We ran TASK on r2SCAN geometries on wurtzite CdSe (P63mc) with an I-for-Se substitution level of 1.39%, 2.4×10²⁰ per cm³ (regular array of uncharged dopant atoms, r2SCAN+rVV10-optimized cell of the undoped host, spin-orbit effects omitted) (remark: not checked against measurements) and found that its Fermi level above the conduction band edge is 0.680 eV. When the reaction H2* → 2 H* on Ru(0001) precovered with 5.9 CO per nm² (1.02 nm² cell) is calculated with r2SCAN+rVV10//rev-vdW-DF2 (remark: the same calculation in rev-vdW-DF2 missed its lab check on clean surfaces' barriers), the activation barrier from the adsorbed reactant is 0.03 eV, the reverse activation barrier from the separately adsorbed products is 0.75 eV, the energy of the transition state relative to the gas-phase reactant is -0.59 eV and the energy of the transition state less that on the clean surface, both relative to the gas is 0.08 eV. We ran CCSD(T)//ωB97X-D3(BJ) on the gas-phase dissociative electron attachment e⁻ + Si(NMe2)2(OMe) → Si(NMe2)(OMe) + NMe2⁻ (remark: not checked against measurements) and found that its thermochemical threshold energy at 0 K is 1.38 eV. When the reaction Sn-O + NH3 → Sn-NH2 + H-O of one molecule with one Sn-O bond in a-SnO₂ (at one 2.12 Å bond picked as typical, with the attacked Sn bonded to 6 O, and the leaving O to 4 Sn at angles of 95°, 100° and 117° to the bond, with the molecule beside it, before it reacts) is calculated with r2SCAN+rVV10 (remark: a learned potential made the glass; other bonds change too), the Bader charge of the attacked Sn is 2.54 e, the Bader charge of the leaving O is -1.26 e, the Bader charge of the molecule's N is -1.32 e and the Bader charge of the transferred H is 0.50 e. When a defect pair of a zirconium dopant on a hafnium site and an oxygen vacancy in m-HfO₂ (charge -1, spin 1/2, on the O site with 4 Hf at a mean 2.20 Å, about C1 symmetry, nucleus: Hf with 7 O at 2.05 to 2.26 Å, 3.41 Å from the atom with the most spin) is calculated with DD-PBE0 on HSE06 geometries, the net spin on the atom (in its Voronoi cell) is 0.003 electrons. When the reaction Rh(CH2CHCHCH2)(Cp)* → Rh(cyclo[CCHCHCHCH])(CH2CHCHCH2)* + H* on Rh(111) precovered with 7.6 CO per nm² (1.57 nm² cell) is calculated with optB88-vdW//rev-vdW-DF2 (remark: the same calculation in rev-vdW-DF2 missed its lab check on clean surfaces' barriers; an adsorbate's ring lies on the surface, and has nearly left its metal; the barrier may be too low, as DFT didn't follow the whole path), the activation barrier from the adsorbed reactant is 0.78 eV. We ran r2SCAN with semicore states on a Ga atom (bonded to 5 O at 1.80 to 2.10 Å) in amorphous indium-gallium oxide (1:1 In:Ga) (quenched structure 5, no defects) (remark: such values missed their lab check; a learned potential made the glass) and found that its quadrupole coupling C_Q of ⁷¹Ga is -12.5 MHz. When an O vacancy near the interface of monoclinic ZrO2(001) on amorphous SiO2 (5.9 Å into the monoclinic ZrO2 from interface 2, at a site bonded to 3 Zr) is calculated with r2SCAN meta-GGA (remark: one site in one model; the same calculation in HSE06 missed its lab check), the effective correlation energy U (charge +1) is 0.44 eV, the effective correlation energy U (charge 0) is 0.78 eV and the effective correlation energy U (charge -1) is 0.14 eV. When Ni(iPr-dad)2 adsorbed on Al/Ni-terminated NiAl(110) precovered with 21.9 Ni per nm² (1.64 nm² cell, iPr-dad: 1,4-diisopropyl-1,4-diazabutadiene) is calculated with r2SCAN+rVV10//rev-vdW-DF2 (remark: the same calculation in rev-vdW-DF2 missed its lab check on clean surfaces; may include the slab's own magnetism), the adsorption energy (negative if bound) is -3.18 eV. We ran rev-vdW-DF2 on the band of the symmetric C-H stretch of CH3 bonded to Si (2 modes per cell) at the reacting site before the step O-H* + SiMe3(NMe2) → O-SiMe3* + HNMe2 on α-cristobalite SiO2(101) with 2.4 OSiMe3 and 2.4 OH per nm² (1.6 nm² cell) (remark: not checked against measurements; one of several forms of this termination) and found that its infrared intensity (per cell, field normal to the surface) is 1.4 km/mol. We ran RPBE on rescaled r2SCAN geometries on Br at a vacancy trap on the Al sublattice of TiAl (space group P4/mmm) (Br coordinated by 8 Ti and 4 Al, vacancy formation energy included, Br referenced to Br₂ gas and removed Al to elemental Al) (remark: not checked against measurements; run without spin, though r2SCAN would give the crystal moments) and found that its solution energy (without zero-point energy) is 2.44 eV and its solution energy (with zero-point energy from r2SCAN) is 2.45 eV. We ran one-shot HSE06 on r2SCAN+rVV10 orbitals and geometries on a freestanding (100)-oriented film of rocksalt ZnO (Fm-3m, 8 cation layers thick) (2×2 lateral supercell (A = 36 Å²), top and bottom surfaces each carrying 2 HF) (remark: not checked against measurements; sensitive to the arrangement of H; the k-mesh can miss a band edge) and found that its electron affinity (from the bulk band edge, mean of both faces) is 2.54 eV. We ran PBEsol ΔSCF on HSE06 geometries on a Zr atom (bonded to 6 O at 2.07 to 2.59 Å; 2.0 Å from the defect's centre; 6.1 Å into the orthorhombic Hf0.5Zr0.5O2 from the interface) at an O vacancy (charge -2; 4.5 Å into the orthorhombic Hf0.5Zr0.5O2 from the interface) in a stack of orthorhombic Hf₀.₅Zr₀.₅O₂(100) slab supported on non-crystalline SiO₂ (remark: atoms' shifts narrowly missed their lab check; one small model of the interface; the alloy is an ordered stand-in) and found that its core-level Zr 3d binding-energy shift (relative to the same atom without the defect) is -1.99 eV, its initial-state part of the Zr 3d shift (relative to the same atom without the defect) is -1.08 eV and its final-state (screening) part of the Zr 3d shift (relative to the same atom without the defect) is -0.91 eV. When Cl on Se's site next to In on Zn's site in zinc-blende ZnSe (space group F-43m) (charge 0) is calculated with r2SCAN meta-GGA (remark: such values missed their lab check, which had only other elements), the initial-state Zn 2p binding-energy shift from the perfect crystal (one atom 2.4 Å from the defect's centre) is 0.00 eV, the initial-state Zn 2p binding-energy shift from the perfect crystal (mean over 2 atoms 3.0 Å from the defect's centre) is 0.12 eV, the initial-state Se 3d binding-energy shift from the perfect crystal (one atom 3.4 Å from the defect's centre) is -0.13 eV, the initial-state Se 3d binding-energy shift from the perfect crystal (mean over 2 atoms 3.9 Å from the defect's centre) is -0.16 eV, the initial-state Se 3d binding-energy shift from the perfect crystal (mean over 2 atoms 4.0 Å from the defect's centre) is 0.14 eV and the initial-state Se 3d binding-energy shift from the perfect crystal (one atom 4.1 Å from the defect's centre) is 0.02 eV. When a free-standing 1.12 nm thick (110) film of W (space group Im-3m) (5 atomic layers, with 7 H atoms/nm² adsorbed in an ordered layer on the top face, 300 K, current along [1-1-1]) is calculated with PBEsol on rescaled r2SCAN geometries (remark: not checked against measurements), the ballistic conductance per width is 15.8 G₀/nm, the ballistic conductance per cross-sectional area is 1.10 ×10¹⁵ S/m², the ratio to the bulk's ballistic conductance per area is 1.15, the ratio to the bulk's conductivity (at the same constant relaxation time) is 0.772 and the ratio to the clean film's ballistic conductance (along the same crystal direction) is 0.895. We ran r2SCAN+rVV10 on a Ru atom (bonded to 7 C, and to 2 Al and Ru of the surface) of intact adsorbed (2,4-dimethylpentadienyl)(ethylcyclopentadienyl)ruthenium on bare RuAl(110) (coverage 1.00 per nm²) (remark: partly dissociated, with a bond stretched by over 18%) and found that its shortest bond length Ru-C is 2.11 Å, its longest bond length Ru-C is 2.28 Å, its shortest bond length Ru-Al (to the surface) is 2.55 Å, its longest bond length Ru-Al (to the surface) is 2.76 Å, its bond length Ru-Ru (to the surface) is 2.75 Å and its height above the adsorbate-free surface's top heavy atom is 2.1 Å. We ran RPBE on r2SCAN geometries on substitutional Hf on the Cu site in amorphous Cu₅₀Ta₅₀ (site-averaged) (remark: the same calculation in r2SCAN missed its lab check; a learned potential made the glass; only 1 site gave a value; sites were chosen for an easy hop of the host's atom) and found that its activation energy of the vacancy hop relative to Cu's own (barrier difference less binding) is -0.60 eV. When germanium (space group Fd-3m) with a substitutional titanium concentration of 1.4×10²¹ atoms/cm³ (3.12 at.%) (periodic arrangement of neutral dopant atoms, undoped bulk r2SCAN cell dimensions, without spin-orbit coupling, E_CBM evaluated at L) is calculated with LAK on r2SCAN geometries (remark: not checked against measurements), the energy of the conduction valley at Γ relative to the band edge (undoped host) is 0.032 eV, the change on doping in the energy of the conduction valley at Γ relative to the band edge is 0.081 eV and the energy of the conduction valley at 0.81 of the way from Γ to X relative to the band edge (undoped host) is 0.301 eV. We ran GGA-PBEsol on the band of the antisymmetric Si-Cl stretch of Cl bonded to Si (one mode per cell) at the reacting site after the step SiHCl3(g) → SiHCl2* + Cl* (at two neighbouring top atoms (bare Si and bare Si)) on Si(111) surface with all other sites capped by H (cell area 1.2 nm²) (remark: the product may have lower forms) and found that its mean length of the stretching bonds is 2.056 Å. When Tl-doped InP (F-43m, 6.25% of In sites substituted, 1.2×10²¹ cm⁻³) (regular array of uncharged dopant atoms, r2SCAN+rVV10-optimized cell of the undoped host, spin-orbit effects omitted) is calculated with LAK on r2SCAN geometries (remark: not checked against measurements), the band velocity relative to the undoped band's (corrected for the array's band folding, conduction band, at the level that one electron per dopant would reach) is 0.98, the spectral weight kept by the unfolded band (conduction band, at the level that one electron per dopant would reach) is 60 %, the share of the band on Tl (conduction band, at the level that one electron per dopant would reach) is 23 % and the share of the band on the replaced atom before doping (conduction band, at the level that one electron per dopant would reach) is 3.9 %. When the product complex of the gas-phase abstraction Sc(N(CH3)2)3 + O → Sc(CH3NCH2)(N(CH3)2)2 + OH (on the triplet surface) is calculated with r2SCAN-D4//ωB97X-D3(BJ) (remark: not checked against measurements), the enthalpy at 298 K relative to the separated reactants is -428.5 kJ/mol. We ran r2SCAN meta-GGA on F on O's site next to a vacancy of Hf in HfSiO4 (space group I41/amd) (charge -1, C1 symmetry, local vibrational mode: the 2nd highest of 3 found about its light atoms, mainly a stretch of Si-O, in a phonon gap) (remark: its lab check passed, but had no case like this) and found that its isotope shift of the harmonic wavenumber (¹⁸O in place of ¹⁶O at the defect's O) is -26.1 cm-1 and its isotope shift of the harmonic wavenumber (³⁰Si in place of ²⁸Si at a Si 1.71 Å from the defect's O) is -6.6 cm-1. We ran r2SCAN meta-GGA on Si substituting for Cu at the coincidence interface of Al-terminated θ-CuAl2(001) with Ta-terminated WC-type TaN(0001) (most stable site, one solute atom per 1.08 nm², matched at 3:15 surface cells, rotated by 15°, TaN strained by 0.1% and -3.7%) (remark: an idealized interface, with no sites tried inside the TaN) and found that its shortest Si-Cu distance from the solute is 2.36 Å, its shortest Si-Al distance from the solute is 2.53 Å, its Bader charge of the Si solute is -1.68 e and its Voronoi volume of the Si solute is 15.1 Å³. When a Cl atom (bonded to Mo, and to Y of the surface; Cl-Mo 2.67 Å, Cl-surface Y 2.77 Å) of intact adsorbed MoO2Cl2 on bare bixbyite Y2O3(111) (coverage 0.52 per nm²) is calculated with r2SCAN on r2SCAN+rVV10 geometries (remark: partly dissociated, with a bond stretched by over 18%; at best metastable, as a reacted form is lower), the Bader charge of Cl (ground state) is -0.73 e, the Bader charge of Cl (with the core hole, counting its charge) is 0.01 e and the adsorbate's gain of Bader electrons with the core hole (which overstates the charge transfer) is 0.18.